Simulation summary

La-Ni compound La2Ni3 (Cmce, #64) by r²SCAN → energy of formation -0.27 eV/atom
yttrium rhodium silicide Y4Rh9Si5 (R-3m, #166) by r²SCAN → energy of formation -1.08 eV/atom